Computed values

Calculations on tricarbonyl(2,3-dimethylbutadiene)ruthenium adsorbed on a full inhibitor layer of ethanol (bound by EtOH → C2H5O* + ½ H2; 6.7 per nm²), less one molecule per cell, on bare TiN(100) (1.78 nm² cell) with r2SCAN+rVV10 (remark: its electronic state is in doubt) yield a nearest-neighbor distance from the molecule's C to inhibitor H of 2.69 Å, a vertical position of the precursor's Ru atom relative to the topmost non-hydrogen atom of the unperturbed layer, positive above of 2.3 Å and a net QTAIM (Bader) charge of the adsorbed species of -0.01 e. With r2SCAN (VASP), we obtain for As_Si at a triple Shockley stacking fault (3SSF) of type (5,3) on (0001) in silicon carbide (P6₃mc) (4H, Zhdanov sequence running toward the Si face, q = +1, with respect to the same defect at the bulk cubic site on the polar fault's low-energy side) (remark: not checked against measurements; uncertain by about 0.01 eV from the potential step across the fault) a site energy at 0.9 Å from the fault center toward the anion face (cubic stacking) of 0.153 eV, an E_site at d = 1.6 Å from the fault center (cation-face side, hexagonal layer) of 0.193 eV, a site energy at 3.5 Å from the fault center toward the anion face (cubic stacking) of 0.085 eV, a site energy at 4.1 Å from the fault center toward the cation face (cubic stacking) of 0.187 eV and an E_site at d = 14.2 Å from the fault center (cation-face side, hexagonal layer) of 0.251 eV. Calculations on the reaction HI* + Cl* → HCl* + I* on Rh(111) with optB88-vdW//rev-vdW-DF2 (remark: the same calculation in rev-vdW-DF2 missed its lab check) yield an E_act vs. separately adsorbed reactants of 0.09 eV. With r2SCAN+rVV10, we obtain for Ti(OtBu)4 adsorbed on bare C54-TiSi2(001) (coverage 0.64 per nm², intact) (remark: partly dissociated, with a bond stretched by over 18%; the thin slab distorts; the surface is metastable, as it has a lower form) a closest bonding distance of adsorbate C to surface Ti of 2.69 Å, a closest bonding distance of adsorbate Ti to surface Si of 2.63 Å, a closest bonding distance of adsorbate H to surface Ti of 2.12 Å, a closest bonding distance of adsorbate O to surface Ti of 1.97 Å, a largest Ti-O bond length change, adsorbed minus free molecule of 0.365 Å and a largest C-O bond length change, adsorbed minus free molecule of 0.042 Å. With optB86b-vdW on r2SCAN geometries, we obtain for Co on Hf's site in HfN (Fm-3m) (rich limits set by the pure elements or spontaneous vacancies, ignoring other compounds) (remark: not checked against measurements) a heat of solution of bulk cobalt at the Hf-rich limit of 3.24 eV and a heat of solution of bulk cobalt at the N-rich limit of 1.58 eV. Calculations on the gas-phase dissociative electron attachment e⁻ + InMe2(iBu) → InMe2⁻ + iBu with PBE0-D3(BJ)//ωB97X-D3(BJ) (remark: not checked against measurements) yield a 0 K thermochemical threshold energy of 1.30 eV. Calculations on the Fᵢ–C_{Si} complex in c-silicon (charge-state-specific ground-state geometry) with DFT-HSE06 yield a formation energy change ΔE_form at the VBM for defect charge +1 and a -1.5% hydrostatic change in cell volume of -115 meV, a formation energy change ΔE_form at the VBM for defect charge +1 and a +1.5% hydrostatic change in cell volume of 110 meV, an E_f(ε) − E_f(0) for charge state q = +1 with E_F at the VBM, biaxial strain ε = -2% in the (001) plane, most favorable orientation of -125 meV, an E_f(ε) − E_f(0) for charge state q = +1 with E_F at the VBM, biaxial strain ε = +2% in the (001) plane, most favorable orientation of 309 meV, a formation enthalpy change of the defect in charge state +1 with uniaxial loading along [110] to -1% strain, preferred orientation, Fermi energy at the valence-band edge of -18 meV and a formation enthalpy change of the defect in charge state +1 with uniaxial loading along [110] to +1% strain, preferred orientation, Fermi energy at the valence-band edge of 29 meV. With r2SCAN+rVV10, we obtain for the reaction O-H* + SiH2(NEt2)2 → O-SiH2(NEt2)* + HNEt2 (SiH2(NEt2)2 = bis(diethylamino)silane) on amorphous SiO2 with 4.1 OH per nm² (1.45 nm² cell) (remark: not checked against measurements; one patch of a glass that a learned potential made; the reference surface relaxed to a lower form; the slab has a lower form) an energy of the adsorbed products relative to the separated reactants of -1.38 eV, a net reaction energy with reactants and products at infinite separation of -0.92 eV and an energy of desorption of the volatile product of 0.46 eV. Calculations on an O vacancy (charge +1; the missing O was bonded to 2 Ga and 1 Zn; nearest metals Ga at 1.9 Å, Ga at 1.9 Å, Zn at 2.6 Å, Ga at 3.1 Å and Ga at 3.3 Å) in amorphous Ga-Zn oxide (Ga:Zn = 5:1) with HSE06 on r2SCAN geometries (remark: not checked against measurements; a learned potential made the glass; this form is never the stable one in HSE06) yield a standard deviation of the full EPR spectrum due to In, Ga and H hyperfine splittings of 41.7 mT, a square root of the second central moment of the full EPR spectrum due to In, Ga and H hyperfine interactions without the nucleus contributing most of 27.7 mT and a fractional spin participation ratio in a supercell of approximately 170 atoms of 0.043. Calculations on the reaction SiBr2CH3* → SiBrCH3* + Br* on Si-terminated TaSi2(10-12) with harmonic transition-state theory on optB88-vdW//rev-vdW-DF2 (remark: the same calculation in rev-vdW-DF2 missed its lab check on barriers) yield a log10(k_f/s⁻¹) at 200 °C of 11.8, a log10(k_f/s⁻¹) at 300 °C of 11.9, a log10(k_f/s⁻¹) at 400 °C of 11.9 and a log10 k_b (s⁻¹ per site, unit coverages) at 300 °C of 9.0. With PBE0-D3(BJ)/SMD//B3LYP-D4 with no outer waters, we obtain for the substitution of CH₄N₂S for H₂O in aqueous [Cu(H₂O)₆]²⁺ to form [Cu(CH₄N₂S)(H₂O)₅]²⁺ (ligand, in any protonation state: thiourea) (remark: the same calculation in ωB97M-V/SMD missed its lab check; the method's mean absolute error on like measurements is 8.8 log units; a structure keeps a stray imaginary mode) a log10 of the stability constant at 25 °C of 4.3. Calculations on the reaction Mo((CH3)3CN)2N* → Mo((CH3)3CN)N* + (CH3)3CN* on Mo/N-terminated β-Mo2N(001) with RPBE//rev-vdW-DF2 (remark: this method puts whole depositions too far uphill; the program warned about an electronic state) yield a ΔE of reaction with adsorbates at infinite separation of 0.25 eV. Calculations on an As DB with one Al, one Ga and one In back bond near the Al₂O₃/As-terminated In₀.₅Ga₀.₅As(001) interface (1.1 Å beneath the top (001) surface of In₀.₅Ga₀.₅As, As-terminated, in contact with Al₂O₃, interface 1) with DFT-HSE06 (remark: one site in one model; one charge is only metastable; this method failed its lab check on Si and SiC) yield a trap energy E_T − E_V for the 0/-1 transition, with respect to the a-Al₂O₃ valence band of 4.69 eV and a separation between the amorphous Al₂O₃ conduction-band edge and the 0/-1 trap level, E_C − E_t of 0.75 eV. Calculations on an O atom (bonded to 2 In, 1 Ga and 1 Zn; 3.54 Å from the defect) at an O vacancy holding one H (charge -1; as H on metal; the missing O was bonded to 2 In and 1 Zn; nearest metals In at 2.0 Å, In at 2.1 Å, Zn at 2.4 Å, Ga at 2.8 Å and Ga at 2.9 Å) in InGaZnO₄ in the amorphous state with LAK on r2SCAN geometries (remark: such values missed their lab check; a learned potential made the glass; metals trap two of the electrons, and in HSE06 such forms are almost never as stable as charge +1) yield a C_Q(¹⁷O) of -2.77 MHz. Calculations on Ru(CH₂CHCHCH₂)(CO)* dissociation into Ru(CH₂CHCHCH₂)* and CO* on Ru(0001) with harmonic transition-state theory on rev-vdW-DF2 (remark: this method missed its lab check on barriers) yield a log10(k_f/s⁻¹) at 200 °C of 4.5, a log10(k_f/s⁻¹) at 300 °C of 6.1, a log10(k_f/s⁻¹) at 400 °C of 7.2 and a log10 k_b (s⁻¹ per site, unit coverages) at 300 °C of 7.3. Calculations on an In atom (bonded to 7 O; to 6 O without the defect; 2.54 Å from the defect) at interstitial H (charge -1; as H on metal; nearest metals In at 1.9 Å, In at 1.9 Å, In at 2.5 Å, In at 2.8 Å and Zn at 3.3 Å) in amorphous mixed oxide of indium, gallium and zinc in the atomic proportions 5:1:3 with HSE06 on r2SCAN geometries (remark: such values missed their lab check, which had only other elements; a learned potential made the glass; usually not the lowest form at this charge; the sign means little, as η is near 1) yield a ¹¹⁵In C_Q of 290 MHz.